Computed values

At the r2SCAN+rVV10 level, OsCl₄F₂ (P1̄) shows a μ_0M of 0.17 T and a DOS spin polarization at E_F of 100 %.

According to r2SCAN+U, LiInUCl₆ (P3̄1c) has a calculated VBM–CBM gap of 1.46 eV.

According to r2SCAN+rVV10, C₁₃H₁₈O₂ (P1̄) has a volume of 7.8 Å3/atom.

According to r2SCAN+U, LaMgNiFeO6 (Pc) has a La-5d N(E_F) per eV per La atom of 0.001, a La-4f N(E_F) per eV per La atom of 0.001, a Ni-3d N(E_F) per eV per Ni atom of 0.013, a Fe-3d N(E_F) per eV per Fe atom of 0.028 and an O-2p N(E_F) per eV per O atom of 0.018.

According to r2SCAN, SmCrS3 (Pnma) has a maximum atomic-sphere spin moment excluding 4f moments of 2.70 Bohr magnetons and an energy change from the most favourable altermagnetic order to the most favourable competing order of -4.7 meV per magnetic atom.

At the r2SCAN level, ordered Ta₀.₅Nb₂.₅Mo₂ (P4/mmm) shows a calculated electronic band gap E_g with SOC included of 0.00 eV.

According to r2SCAN+SOC, C₂H₄AlCl₄Cu (Pna2₁) has a valence-band spin splitting of 0.00 meV and a conduction band spin-splitting energy of 0.00 meV.

According to r2SCAN, BaLaPt8B2 (P6/mmm) has a Ba-5d N(E_F) per eV per Ba atom of 0.13, a La-5d N(E_F) per eV per La atom of 0.12, a La-4f N(E_F) per eV per La atom of 0.028, a Pt-5d N(E_F) per eV per Pt atom of 0.20 and a B-2p N(E_F) per eV per B atom of 0.15.